DFT results

At the optB88-vdW level, hexagonal ReS2Te2W (No. 187) shows a near-Fermi-level density of states (DOS, window half-width ≈ 0.2 eV) of 0.332 states/eV per atom.
At the r2SCAN level, AlSn (P63/mmc) (on the lattice of GaSn) shows a near-Fermi-level density of states (DOS, window half-width ≈ 0.2 eV) of 0.443 states/eV per atom and an avg. Fermi velocity vF of 10.82 10⁵ m/s.
According to PBEsol, Pd2GeSi (Pmc21) (+0.75% shear strain between [001] and [010]) has a near-Fermi-level density of states (DOS, window half-width ≈ 0.2 eV) of 0.254 states/eV per atom.
According to PBE, rhombohedral AgCo3Ti2 (No. 166) has a near-Fermi-level density of states (DOS, window half-width ≈ 0.2 eV) of 1.479 states/eV per atom, a spin polarization near the Fermi level of -39.92 % and a largest atomic spin magnetic moment of 1.185 Bohr magnetons.
According to PBEsol, orthorhombic HfSi6W2 (No. 21) (remark: doubtful: the average over energy may be far from the value at the Fermi level itself, and can even change the other way) has a near-Fermi-level density of states (DOS, window half-width ≈ 0.2 eV) of 0.268 states/eV per atom.
Measurements on unstrained Au2Mn (tetragonal, I4/mmm) find an ordered moment of 3.04 μB (for Mn, 290 K). At the PBE level, tetragonal Au2Mn (No. 139) (at the lattice parameters of BeAu2) shows a near-Fermi-level density of states (DOS, window half-width ≈ 0.2 eV) of 0.519 states/eV per atom, an avg. Fermi velocity vF of 6.210 10⁵ m/s, a spin polarization near the Fermi level of -43.29 % and a largest atomic spin magnetic moment of 3.614 Bohr magnetons.
According to PBE, a free-standing 2D crystal of CuO2Sn (in-plane uniaxial ε = +1.6%, ⊥ shortest lattice translation, other dimensions kept constant) (remark: doubtful) has a near-Fermi-level density of states (DOS, window half-width ≈ 0.2 eV) of 0.259 states/eV per atom.
According to WC, a free-standing 2D crystal of CoNiO4 (uniaxial Δa/a0 = -1%, with a the shortest lattice vector) has a near-Fermi-level density of states (DOS, window half-width ≈ 0.2 eV) of 0.447 states/eV per atom, a spin polarization near the Fermi level of -92.97 %, a largest atomic spin magnetic moment of 0.753 Bohr magnetons, a strain energy of 0.924 meV atom⁻¹ and a 2D uniaxial stress σ (positive in tension) of -1.286 N/m.
According to PBEsol, SbGaAl2N4 (P-42m) has a near-Fermi-level density of states (DOS, window half-width ≈ 0.2 eV) of 0.300 states/eV per atom.
At the r2SCAN level, monoclinic Cu7Ni (No. 12) shows a near-Fermi-level density of states (DOS, window half-width ≈ 0.2 eV) of 0.362 states/eV per atom.
According to PBEsol, orthorhombic ReW (No. 65) (+2% isotropic strain within the (100) plane) has a near-Fermi-level density of states (DOS, window half-width ≈ 0.2 eV) of 0.859 states/eV per atom, an avg. Fermi velocity vF of 6.638 10⁵ m/s, a strain energy of 16.91 meV atom⁻¹ and an average in-plane normal stress (+ tensile, − compressive) of 8.388 GPa.
At the PBEsol level, monoclinic ordered Hf0.5Ti0.5N (No. 12) (+4.5% isotropic strain within the (100) plane) shows a near-Fermi-level density of states (DOS, window half-width ≈ 0.2 eV) of 0.412 states/eV per atom, a strain energy of 62.70 meV atom⁻¹ and an average in-plane normal stress (+ tensile, − compressive) of 20.68 GPa.
At the LDA level, FeCoNi (Imm2) shows a near-Fermi-level density of states (DOS, window half-width ≈ 0.2 eV) of 1.095 states/eV per atom, an avg. Fermi velocity vF of 2.568 10⁵ m/s, a spin polarization near the Fermi level of -72.22 % and a largest atomic spin magnetic moment of 2.653 Bohr magnetons.
According to PBEsol, tetragonal HfMnO6Sr2 (No. 123) (remark: not the ground state; doubtful) has a near-Fermi-level density of states (DOS, window half-width ≈ 0.2 eV) of 0.211 states/eV per atom and a spin polarization near the Fermi level of 76.68 %.
According to PBE, monoclinic Hf2N5NbTi2 (No. 8) (under uniaxial strain of +1% in the [001] direction) has a near-Fermi-level density of states (DOS, window half-width ≈ 0.2 eV) of 0.314 states/eV per atom.
At the PBE level, hexagonal niobium monophosphide (No. 194) shows a near-Fermi-level density of states (DOS, window half-width ≈ 0.2 eV) of 0.522 states/eV per atom, an avg. Fermi velocity vF of 4.184 10⁵ m/s, a relative energy E_rel (reference: I41md structure) of 451.0 meV atom⁻¹, a Hill-averaged shear modulus GH of 39.67 GPa, a Young's modulus (Voigt–Reuss–Hill average) of 108.6 GPa and a ν_VRH of 0.368.